DFT results

| Compound | Case | Method | Remark | Result |
|---|---|---|---|---|
| (111) surface of silicon with one F atop every top-layer Si atom | etch step (*Si)SiF3 + Cl(g) → *Si• + SiClF3(g) (Cl• breaking the last Si-Si back bond; once the site has reacted with 2 F2), 1.15 nm^2 surface supercell | RPBE//r2SCAN+rVV10 | r2SCAN+rVV10 missed its lab check on barriers; an adsorbed atom starts beneath the surface; its electronic state is in doubt; semilocal DFT tends to lower or remove radicals' barriers | reverse barrier height referenced to the adsorbed products 3.43 eV; maximum energy climb along the path through desorption, from any state to a later one 0.20 eV |
| DB_In (back bonds to 2 As + 1 O) near the Al2O3/InAs interface on the In-terminated (001) face of InAs | 0.7 Å into the InAs from interface 2, the lower cation-terminated (001) face of InAs against Al2O3, total charge +1, reaction: In-H → bare In + H in a nearby bond | hybrid DFT (HSE06) | one path at one site in one model; the atom ends bonded to another, not bare; may include a change elsewhere in the stack; not checked against measurements | reverse reaction barrier 1.08 eV |
| defect-free O site near the interface of HfO2 on the Si(001) substrate | 1.2 Å into the amorphous HfO2 from interface 2, the lower (001) face of Si against HfO2, total charge +1, reaction: H in a bond of the channel → H on the interface's O | DFT (r2SCAN) | one path at one site in one model; not checked against measurements | reverse reaction barrier 1.76 eV |
| defect-free O site near the interface of GeO2 on the Ge(001) substrate | 0.6 Å into the amorphous GeO2 from interface 1, total charge +1, reaction: H in a bond of the channel → H on the interface's O | DFT (r2SCAN) | one path at one site in one model; an end point may not be fully relaxed; more than one step, with one saddle converged; not checked against measurements | reverse reaction barrier 2.00 eV |
| (2×1) Si0.5Ge0.5(100) with one chlorine atom chemisorbed on each atom of the surface dimers | etch step (*Ge)SiCl3 + *Ge-Cl → *Ge + *Ge + SiCl4(g) (SiCl4 leaving, with a neighbour's Cl; once the site has reacted with 2 Cl2), at the Si that starts bonded to Cl at 2.07, Cl at 2.07, Cl at 2.08, Cl at 2.68 and Ge at 2.55 Å, whose 2.55 Å bond breaks, 1.22 nm² cell | HSE06-D3(BJ)//r2SCAN+rVV10 | r2SCAN+rVV10 missed its lab check on barriers; includes the strain of a crowded layer; may include the relief of strain in an etched pit; one random arrangement of the alloy | reverse activation barrier with respect to the adsorbed final state 2.01 eV |
| H-terminated Ge(001)-(2×1) except at the reaction site | reaction SiHCl3(g) → SiHCl2* + Cl* (dissociative adsorption; SiHCl2 goes to the Ge atom and Cl to the Ga atom) at the two atoms of one dimer (bare Ge and bare Ga), periodic surface cell, 2.56 nm² | HSE06-D3(BJ)//r2SCAN+rVV10 | r2SCAN+rVV10 missed its lab check on barriers; its electronic state is in doubt | activation energy of the reverse reaction 1.42 eV |
| Ge(111):H (1 H per top Ge) | etch step (*Ge)GeH3 + *Ge-H → *Ge + *Ge + GeH4(g) (GeH4 leaving, with a neighbour's H; once the site has reacted with 2 H2), supercell cross-section 1.25 nm² | r2SCAN+rVV10 | this method missed its lab check on barriers; may include the relief of strain in an etched pit | reverse activation barrier with respect to the adsorbed final state 0.42 eV |
| Ge dangling bond back-bonded to three Ge atoms near the HfO2/Ge(001) interface | 0.7 Å into the Ge from interface 2, the lower (001) face of Ge against HfO2, total charge 0, reaction: among the atoms of Ge• + HCl, a step that breaks Ge-Ge, Hf-O and O-H and forms Ge-H and Hf-Cl | DFT (r2SCAN) | one path at one site in one model; a more direct path may be much lower; the end is hardly a minimum; the climb out of an intermediate well exceeds this barrier; more than one step, with one saddle converged; the products have a lower arrangement; not checked against measurements | reverse reaction barrier 0.00 eV |
| clean, OH-free siloxane surface of α-quartz SiO2(0001) | reaction WF6 → WF5* + F* (dissociative adsorption), slab area 1.44 nm² per cell | HSE06-D3(BJ)//r2SCAN+rVV10 with a ωB97M-V cluster correction | r2SCAN+rVV10 missed its lab check on barriers; another bond may react more easily; may be largely strain | activation barrier for the reverse reaction 0.12 eV |
| hydroxylated monoclinic ZrO2(001), with 7.5 bridging OH per nm² | etch step *Zr + *OH + HF(g) + NH3(g) → *Zr-F + H2O(g) + NH3(g) (HF turning OH into H2O, with NH3 as the proton's relay), 1.07 nm² cell | r2SCAN+rVV10 | not checked against measurements; a higher saddle may lie on the way; a lower path may exist; the saddle covers only a later part of the step; the saddle covers only part of the step | reverse activation barrier measured from an intermediate state 0.01 eV |
| missing O atom near the interface of amorphous Al2O3 with amorphous SiO2 | 2.1 Å into the amorphous Al2O3 from interface 1, total charge +2, reaction: H in the O vacancy + H on a nearby anion → the vacancy + H2 | DFT (r2SCAN) | one path at one site in one model; an end point may not be fully relaxed; may include a change elsewhere in the stack; not checked against measurements | reverse reaction barrier 1.06 eV |
| missing O atom near the interface of amorphous HfO2 with amorphous InGaZn4O7 | 5.4 Å into the amorphous HfO2 from interface 1, total charge +2, reaction: H in the O vacancy + H on a nearby anion → the vacancy + H2 | HISS | one path at one site in one model; the vacancy has moved by the end; not checked against measurements | reverse reaction barrier 0.41 eV; energy change of the reaction (products minus reactants) 0.98 eV |
| bare Ru(0001) | reaction RuCp2 → Ru(C5H5)* + C5H5* (dissociative adsorption), 1.01 nm² cell | rev-vdW-DF2//r2SCAN+rVV10 | r2SCAN+rVV10 missed its lab check on barriers; a higher saddle may lie on the way; crowded by its periodic images; the saddle covers only a later part of the step; the saddle covers only part of the step; the saddle may be that of another motion | activation energy of the reverse reaction 0.69 eV |
| 5-fold site on the GaF3(01-12) surface | ligand transfer F* + SiCl4 → Cl* + SiFCl3, which hands Cl to a top Ga atom (originally bonded to 5 F; already with 1 Cl in place of as many F), 2.01 nm^2 surface supercell | rev-vdW-DF2//r2SCAN+rVV10 | r2SCAN+rVV10 missed its lab check on barriers; a higher saddle may lie on the way; other bonds change too; the saddle covers only a later part of the step; the saddle covers only part of the step | reverse barrier height referenced to the adsorbed products 0.46 eV |
| hydroxylated rutile SnO2 (110) surface with terminal and bridging OH densities of 4.7 and 4.7 nm⁻² respectively | reaction O-ZnMe* + H2O → O-Zn(OH)* + CH4 (co-reactant's ligand exchange; following O-H* + ZnMe2 → O-ZnMe* + CH4; the grafted Zn is bonded to one O and one OH of the surface), periodic surface cell, 1.29 nm² | rev-vdW-DF2//r2SCAN+rVV10 | r2SCAN+rVV10 missed its lab check on barriers; other bonds change too; sensitive to the slab's thickness | Eb,rev referenced to the adsorbed products 1.38 eV |
| V_O near the interfaces of a HfO2/SiO2 bilayer on Si(110) | 4.8 Å into the amorphous HfO2 from interface 2, the first interface of SiO2 with HfO2, total charge +1, reaction: H in the O vacancy → the vacancy + H on a nearby anion | hybrid DFT (HSE06) | one path at one site in one model; the products have a lower arrangement; not checked against measurements | reverse reaction barrier 0.26 eV; energy change of the reaction (products minus reactants) 2.54 eV |
| N vacancy near the interface of a Si3N4 layer on the polar faces of Al0.25Ga0.75N | 1.4 Å into the amorphous Si3N4 from interface 2, the N face, (000-1), of Al0.25Ga0.75N against Si3N4, total charge +1, reaction: the N vacancy + H2 → 2 H on its cations | hybrid DFT (HSE06) | one path at one site in one model; the bonds that change differ from those named; not checked against measurements | reverse reaction barrier 1.17 eV |
| C₃≡Si• defect near the nitrided SiO2/4H-SiC interface on the (0001) and (000-1) faces | 0.7 Å into the 4H-SiC from interface 1, the Si face, (0001), of 4H-SiC against nitrided SiO2, total charge 0, reaction: Si-H + HCl → Si-Cl + H2 | DFT (r2SCAN) | one path at one site in one model; the products have a lower arrangement; not checked against measurements | reverse reaction barrier 1.18 eV; energy change of the reaction (products minus reactants) -0.09 eV |
| W(110) with a terrace F density of 3.5 per nm² | etch step *WOF3 + *F → WOF4(g) (the W is an adatom, and takes F from the terrace), 1.13 nm^2 surface supercell | RPBE//r2SCAN+rVV10 | not checked against measurements; a higher saddle may lie on the way | reverse barrier height referenced to the adsorbed products 0.29 eV |
| dangling bond on a germanium atom with two Ge and one O nearest neighbors, in the vicinity of the SiO2/Ge(001) interface | 0.6 Å into the Ge from interface 1, total charge 0, reaction: Ge• + HCl → Ge-Cl + H | RPBE | one path at one site in one model; a route with other bond changes is lower; the released atom ends up bonded, not free; an end point may not be fully relaxed; may include a change elsewhere in the stack; more than one step, with one saddle converged; not checked against measurements | reverse reaction barrier 0.50 eV |
| β-Si3N4(0001) with 6.0 NH2 and 6.0 NH per nm² | reaction N-SiH3* + N2H4 → N-SiH2(NHNH2)* + H2 (co-reactant's ligand exchange; following N-H* + SiH3(NiPr2) → N-SiH3* + HNiPr2; the grafted Si is bonded to one NH of the surface), 1.50 nm² cell | HSE06-D3(BJ)//r2SCAN+rVV10 | r2SCAN+rVV10 missed its lab check on barriers; a higher saddle may lie on the way; the saddle covers only a later part of the step; the saddle covers only part of the step | reverse activation barrier Ea,r with respect to the adsorbed products 1.35 eV |
| 4H-SiC(0001) surface with each topmost Si atom terminated by one H atom | etch step (*C)Si(OH)3 + H2O(g) → *CH + Si(OH)4(g) (H2O breaking the last Si-C back bond; once the site has reacted with 2 H2O), supercell cross-section 0.98 nm² | RPBE//r2SCAN+rVV10 | r2SCAN+rVV10 missed its lab check on barriers; may include the relief of strain in an etched pit; on the hexagonally stacked one of this polytype's two terraces | reverse activation barrier with respect to the adsorbed final state 4.86 eV |
| bare tetragonal SrTiO3(001), TiO2-ended | etch step *TiCl + HCl(g) → *TiCl-Cl + H (on 1 O) (HCl splitting its H-Cl bond; once the site has reacted with 1 HCl), 1.21 nm² cell | rev-vdW-DF2//r2SCAN+rVV10 | not checked against measurements; a higher saddle may lie on the way; other bonds change too; the product isn't quite the equation's; the saddle covers only a later part of the step; the saddle covers only part of the step; the saddle may be that of another motion | activation energy of the reverse reaction 1.09 eV |
| fluorinated anatase TiO2(101), with 5.2 terminal F and 5.2 bridging F per nm² | etch step *TiF2 + *O + HF(g) + H2O(g) → *TiF2-F + *O-H + H2O(g), where F is shared with Ti (HF splitting its H-F bond over TiF2 and O, with H2O as the proton's relay), 1.16 nm^2 surface supercell | ωB97M-V//r2SCAN+rVV10 | not checked against measurements; a higher saddle may lie on the way; the product is barely a minimum; the saddle covers only a later part of the step; the saddle covers only part of the step | reverse barrier height referenced to the adsorbed products 0.03 eV |